DFT results

[DFT (r2SCAN)] rock-salt aluminum nitride, +1.6% axial strain in the [111] direction: strain energy per atom = 4.556 meV atom⁻¹, σ_uniaxial (tensile > 0) = 11.35 GPa
[hybrid DFT (HSE06)] LiYSn2 (space group I4/mmm): wavenumber of the lowest-lying optical phonon at the Brillouin zone centre (negative if imaginary) = 82.02 cm⁻¹
[hybrid DFT (HSE06)] orthorhombic NaBO2 (sodium metaborate) (space group #36), +1.5% axial strain in the [010] direction: calculated E_gap = 5.96 eV
[HSE12s] tetragonal ordered Ta0.5Nb0.5Zn (space group #123): calculated E_gap = 0.00 eV
[DFT (r2SCAN)] orthorhombic HfMoGe (space group #62), (100) biaxial strain, ε = +4.5%: unit cell dimension a = 6.738 Å, cell length b = 3.689 Å, c-axis lattice parameter = 8.690 Å, D_calc = 10.67 g/cc, nearest-neighbor distance averaged over all atoms = 2.678 Å, smallest first-neighbour distance of molybdenum = 2.634 Å
[DFT-PBEsol] trigonal V2Ru (space group #164): V/N = 13.0 Å^3/atom
[hybrid DFT (HSE06)] AlB2-type ScZn2: calculated E_gap = 0.00 eV
[hybrid DFT (HSE06)] φ-AgIn2, under an applied pressure of 1 GPa: DOS within ~0.2 eV of EF = 0.318 states/eV per atom